Calculated properties

| Crystal | Symmetry | System | Method | Remark | Result |
|---|---|---|---|---|---|
| W₅V₃ | Cmmm | - | DFT (r2SCAN) | doubtful: two programs disagree under PBEsol | R at 589 nm 58.41 %; refractive index n (λ = 589 nm) 3.534; extinction coefficient k at 589 nm 3.665; extinction coefficient k at 193 nm 3.319 |
| Ga₃Al₃N₄As₂ | P3m1 | using the Ga₃Al₃N₄P₂ cell parameters | DFT (r2SCAN) | doubtful | R at 589 nm 16.30 %; refractive index n (λ = 589 nm) 2.342; extinction coefficient k at 589 nm 0.154 |
| Sr₄GeSeBr₂ | P2/m | - | optB88-vdW | - | R at 589 nm 27.20 %; refractive index n (λ = 589 nm) 2.702; extinction coefficient k at 589 nm 1.068; refractive index n (λ = 193 nm) 1.881; extinction coefficient k at 193 nm 1.301 |
| ZrTa₂Al₄ | I4/mmm | - | DFT (PBEsol) | - | R at 589 nm 50.54 %; refractive index n (λ = 589 nm) 3.387; refractive index n (λ = 193 nm) 1.659; extinction coefficient k at 193 nm 2.742 |
| W3MoO12 | I4mm | - | DFT (PBEsol) | doubtful: two programs disagree under PBEsol | R at 589 nm 26.07 %; refractive index n (λ = 589 nm) 2.953; extinction coefficient k at 193 nm 0.897 |
| Nb₄W₅Mo | P4/mmm | - | DFT (r2SCAN) | - | R at 589 nm 56.53 %; refractive index n (λ = 193 nm) 1.055; extinction coefficient k at 193 nm 3.346 |
| Ga2GeSe5 | Cmcm | - | DFT (r2SCAN) | doubtful: the k-mesh, or the interpolation on it, may be too coarse | R at 589 nm 26.18 %; refractive index n (λ = 589 nm) 2.927; extinction coefficient k at 589 nm 0.663; refractive index n (λ = 193 nm) 1.281; extinction coefficient k at 193 nm 1.686 |
| V2Ni7 | C2/m | - | DFT (r2SCAN) | - | R at 589 nm 67.56 %; refractive index n (λ = 589 nm) 3.304; extinction coefficient k at 589 nm 4.713; refractive index n (λ = 193 nm) 1.134; extinction coefficient k at 193 nm 1.882 |
| Pt₅Cu | Cmmm | - | DFT-LDA | - | R at 589 nm 74.97 %; refractive index n (λ = 589 nm) 2.073; extinction coefficient k at 589 nm 4.867; refractive index n (λ = 193 nm) 1.622; extinction coefficient k at 193 nm 1.321 |
| InTe | Fm3̄m | -2% strain applied along the [110] axis | DFT (PBEsol) | - | R at 589 nm 54.08 %; refractive index n (λ = 589 nm) 4.766; extinction coefficient k at 589 nm 2.876; refractive index n (λ = 193 nm) 1.198; extinction coefficient k at 193 nm 2.217 |
| InB3NP3 | Pm | - | DFT (PBEsol) | doubtful: the result may have an error that comes from the set-up or the analysis | R at 589 nm 36.19 %; refractive index n (λ = 589 nm) 2.928; extinction coefficient k at 589 nm 1.710 |
| AlAsSiS | P3m1 | (0001) biaxial strain, ε∥ = +1%, ε⊥ = 0 | HSE06+BSE | - | R at 589 nm 26.88 %; refractive index n (λ = 589 nm) 3.153 |